First-principles data

When the (010) facet of MgZnO₂ [Cmmm, no. 65] (11.8 Å film) is calculated with GGA-PBE, the nearest-neighbor distance averaged over all atoms is 1.934 angstrom, the slab thickness d between the centres of the outermost atoms is 10.89 angstrom and the closest atom–atom distance is 1.910 angstrom.
When the (001) facet of CuAuSn [I4/mmm, no. 139] (6.5 Å film) is calculated with GGA-PBE, the nearest-neighbor distance averaged over all atoms is 2.744 angstrom, the slab thickness d between the centres of the outermost atoms is 3.909 angstrom and the closest atom–atom distance is 2.687 angstrom.
When the (112̄0) facet of BaSrPI [R3m, no. 160] (6.9 Å film) is calculated with GGA-PBEsol, the nearest-neighbor distance averaged over all atoms is 3.035 angstrom, the slab thickness d between the centres of the outermost atoms is 4.727 angstrom and the closest atom–atom distance is 2.848 angstrom.
We ran LDA on the (101̄0) facet of Ba₂TiNbS₆ [P3̄m1, no. 164] (5.8 Å film) and found that its nearest-neighbor distance averaged over all atoms is 2.554 angstrom, its slab thickness d between the centres of the outermost atoms is 3.907 angstrom and its closest atom–atom distance is 2.391 angstrom.
We ran r²SCAN on the (010) facet of MgPbS₂ [Pmmn, no. 59] (11.4 Å film) and found that its nearest-neighbor distance averaged over all atoms is 2.613 angstrom, its slab thickness d between the centres of the outermost atoms is 8.824 angstrom and its closest atom–atom distance is 2.571 angstrom.
We ran GGA-PBE on the (100) facet of monoclinic AlNbO₄ (5.8 Å film) and found that its nearest-neighbor distance averaged over all atoms is 1.854 angstrom, its slab thickness d between the centres of the outermost atoms is 4.078 angstrom and its closest atom–atom distance is 1.817 angstrom.
We ran GGA-PBEsol on the (001) facet of MgPb [Pmma, no. 51] (5.3 Å film) and found that its nearest-neighbor distance averaged over all atoms is 3.167 angstrom, its slab thickness d between the centres of the outermost atoms is 2.977 angstrom and its closest atom–atom distance is 3.167 angstrom.
When the (11-20) surface of InAlPAs [R3m] (8.2 Å film) is calculated with GGA-PBE, the nearest-neighbor distance averaged over all atoms is 2.451 angstrom, the slab thickness d between the centres of the outermost atoms is 7.165 angstrom and the closest atom–atom distance is 2.365 angstrom.
When the (100) surface of In2AlSb3 [I-4m2] (4.5 Å film) is calculated with r²SCAN, the nearest-neighbor distance averaged over all atoms is 2.717 angstrom, the slab thickness d between the centres of the outermost atoms is 3.359 angstrom and the closest atom–atom distance is 2.622 angstrom.
When the (110) facet of LiMg₂Pt [Fm3̄m, no. 225] (9.0 Å film) is calculated with GGA-PBEsol, the nearest-neighbor distance averaged over all atoms is 2.688 angstrom, the slab thickness d between the centres of the outermost atoms is 6.934 angstrom and the closest atom–atom distance is 2.623 angstrom.
When the (110) facet of Ag (5.7 Å film) is calculated with GGA-PBEsol, the nearest-neighbor distance averaged over all atoms is 2.785 angstrom, the slab thickness d between the centres of the outermost atoms is 4.086 angstrom and the closest atom–atom distance is 2.785 angstrom.
We ran LDA on the (010) facet of InAl₄As₄Sb [Imm2, no. 44] (8.2 Å film) and found that its nearest-neighbor distance averaged over all atoms is 2.466 angstrom, its slab thickness d between the centres of the outermost atoms is 6.927 angstrom and its closest atom–atom distance is 2.410 angstrom.
When the (100) facet of MoGeSi [Cmmm, no. 65] (7.0 Å film) is calculated with GGA-PBE, the nearest-neighbor distance averaged over all atoms is 2.583 angstrom, the slab thickness d between the centres of the outermost atoms is 4.948 angstrom and the closest atom–atom distance is 2.510 angstrom.
When the (010) facet of Ti₂VCN₂ [Immm, no. 71] (4.2 Å film) is calculated with GGA-PBEsol, the nearest-neighbor distance averaged over all atoms is 2.001 angstrom, the slab thickness d between the centres of the outermost atoms is 2.283 angstrom and the closest atom–atom distance is 1.963 angstrom.
We ran GGA-PBE on the (100) facet of TiIrSi₂ [Pmn2₁, no. 31] (3.9 Å film) and found that its nearest-neighbor distance averaged over all atoms is 2.461 angstrom, its slab thickness d between the centres of the outermost atoms is 2.314 angstrom and its closest atom–atom distance is 2.424 angstrom.
We ran GGA-PBEsol on the (112̄0) facet of Zn₃S₂Se [R3m, no. 160] (5.8 Å film) and found that its nearest-neighbor distance averaged over all atoms is 2.290 angstrom, its slab thickness d between the centres of the outermost atoms is 4.317 angstrom and its closest atom–atom distance is 2.237 angstrom.
When the (001) surface of B20 CoGe [P213] (4.6 Å film) is calculated with GGA-PBE, the nearest-neighbor distance averaged over all atoms is 2.351 angstrom, the slab thickness d between the centres of the outermost atoms is 3.055 angstrom and the closest atom–atom distance is 2.320 angstrom.
We ran GGA-PBEsol on the (001) facet of anticotunnite Na₂S (4.2 Å film) and found that its nearest-neighbor distance averaged over all atoms is 2.627 angstrom, its slab thickness d between the centres of the outermost atoms is 2.347 angstrom and its closest atom–atom distance is 2.621 angstrom.
We ran GGA-PBEsol on the (001) facet of Ti₂Pd₃ [Cmcm, no. 63] (4.6 Å film) and found that its nearest-neighbor distance averaged over all atoms is 2.507 angstrom, its slab thickness d between the centres of the outermost atoms is 2.232 angstrom and its closest atom–atom distance is 2.494 angstrom.
When the (112̄0) facet of Si₃C₂Sn [P3m1, no. 156] (5.3 Å film) is calculated with GGA-PBE, the nearest-neighbor distance averaged over all atoms is 1.950 angstrom, the slab thickness d between the centres of the outermost atoms is 4.594 angstrom and the closest atom–atom distance is 1.326 angstrom.
We ran GGA-PBEsol on the (100) facet of In₃P₂Sb [I4̄m2, no. 119] (8.6 Å film) and found that its nearest-neighbor distance averaged over all atoms is 2.576 angstrom, its slab thickness d between the centres of the outermost atoms is 7.146 angstrom and its closest atom–atom distance is 2.508 angstrom.
We ran GGA-PBEsol on a (010)-oriented slab of Ag₂InSn (about 10 Å thick (on the ordered crystal's own axes), with Sb for the outermost In) and found that its nearest-neighbor distance averaged over all atoms is 2.818 angstrom, its thickness between the outermost atoms is 7.665 angstrom and its distance from a substituent to the closest unsubstituted atom of the slab is 2.794 angstrom.
We ran r²SCAN on the (110) facet of cubic Na₃Bi (10.8 Å film) and found that its nearest-neighbor distance averaged over all atoms is 3.160 angstrom, its slab thickness d between the centres of the outermost atoms is 8.648 angstrom and its closest atom–atom distance is 3.117 angstrom.
We ran GGA-PBEsol on the (010) facet of CoB [Pnma, no. 62] (6.1 Å film) and found that its nearest-neighbor distance averaged over all atoms is 1.922 angstrom, its slab thickness d between the centres of the outermost atoms is 4.486 angstrom and its closest atom–atom distance is 1.799 angstrom.
When the (100) facet of tetragonal SnP (11.6 Å film) is calculated with GGA-PBE, the nearest-neighbor distance averaged over all atoms is 2.609 angstrom, the slab thickness d between the centres of the outermost atoms is 9.528 angstrom and the closest atom–atom distance is 2.580 angstrom.
We ran r²SCAN on the (112̄0) facet of Cd₂SSe [R3̄m, no. 166] (3.9 Å film) and found that its nearest-neighbor distance averaged over all atoms is 2.527 angstrom, its slab thickness d between the centres of the outermost atoms is 2.498 angstrom and its closest atom–atom distance is 2.502 angstrom.
We ran GGA-PBE on the (101̄1) facet of mitrofanovite Pt₃Te₄ (6.9 Å film) and found that its nearest-neighbor distance averaged over all atoms is 2.620 angstrom, its slab thickness d between the centres of the outermost atoms is 6.039 angstrom and its closest atom–atom distance is 2.577 angstrom.
We ran GGA-PBEsol on the (10-10) surface of TaN [P-62m] (10.5 Å film) and found that its nearest-neighbor distance averaged over all atoms is 2.017 angstrom, its slab thickness d between the centres of the outermost atoms is 8.944 angstrom and its closest atom–atom distance is 1.918 angstrom.
When the (010) surface of Ga2Al3Sb5 [Cm] (6.6 Å film) is calculated with GGA-PBE, the nearest-neighbor distance averaged over all atoms is 2.689 angstrom, the slab thickness d between the centres of the outermost atoms is 4.934 angstrom and the closest atom–atom distance is 2.676 angstrom.
We ran GGA-PBE on the (112̄0) facet of Ge₆SiC [P3m1, no. 156] (5.8 Å film) and found that its nearest-neighbor distance averaged over all atoms is 2.252 angstrom, its slab thickness d between the centres of the outermost atoms is 4.964 angstrom and its closest atom–atom distance is 1.497 angstrom.
We ran GGA-PBEsol on the (0001) surface of corundum-type In2O3 [R-3c] (7.2 Å film) and found that its nearest-neighbor distance averaged over all atoms is 2.067 angstrom, its slab thickness d between the centres of the outermost atoms is 4.906 angstrom and its closest atom–atom distance is 1.992 angstrom.
When the (101̄0) facet of Ti₄Al₂CN [P3̄m1, no. 164] (7.9 Å film) is calculated with GGA-PBE, the nearest-neighbor distance averaged over all atoms is 2.229 angstrom, the slab thickness d between the centres of the outermost atoms is 6.968 angstrom and the closest atom–atom distance is 2.030 angstrom.